DFT results

We ran HSEsol on the (100) surface of LaTiSb2 [P4/nmm] (12.7 Å film) and found that its work function is 3.8 eV.
When Sn_In (site 1 of 7) in a sheet of GaIn7Se5S3 (substituted fraction x = 1/14) is calculated with GGA-PBEsol (remark: doubtful), the work function is 4.4 eV.
We ran LDA on the (111) surface plane of TaH2 [Fm-3m] (20.8 Å thin film) and found that its work function is 4.4 eV.
We ran r²SCAN on the (101) surface plane of ordered NbW0.8Mo0.2 [P4/mmm] (12.6 Å thin film) and found that its work function is 3.9 eV.
We ran GGA-PBEsol on the (10-11) surface plane of Al6Ni [R-3] (13.8 Å thin film) and found that its work function is 4.1 eV.
We ran r²SCAN on a (110) film of PtNiAl2 (about 8 Å thick, with Ga for the outermost Al) and found that its work function is 4.8 eV.
We ran GGA-PBEsol on the (001) surface of ScZnIn2 [Cmcm] (5.0 Å film) and found that its work function is 3.9 eV.
We ran HSE06 on the (001) surface plane of TiHfGe [I4/mmm] (22.1 Å thin film) and found that its work function is 3.3 eV.
When the (110) surface of HfTiSe4 [Imma] (7.7 Å film) is calculated with GGA-PBEsol, the work function is 5.3 eV.
When the (10-10) surface plane of ordered Ta1.5Nb1.5Pt [R32] (10.5 Å thin film) is calculated with HSE06, the work function is 4.0 eV.
When a (111)-oriented film of Al2Ir6B (thickness ≈ 9 Å, indices referred to the ordered cell, Ga substituted for the outermost Al) is calculated with HSE06, the work function is 5.2 eV.
We ran HSE06 on the (11-20) surface of Cu6InSn [P-6m2] (13.6 Å film) and found that its work function is 4.3 eV.
We ran r²SCAN on the (100) surface plane of GaNiFeNb [I-4m2] (7.7 Å thin film) and found that its work function is 4.3 eV.
We ran HSE12s on the (100) surface plane of InPt8 [I4/mmm] (4.2 Å thin film) and found that its work function is 5.1 eV.
When a sheet of Nb2IrS6 [C2/m] (1 layer) is calculated with vdW-DF (remark: doubtful), the work function is 5.1 eV.
We ran GGA-PBEsol on the (10-10) surface plane of V2Nb [P6_3/mmc] (13.1 Å thin film) and found that its work function is 4.1 eV.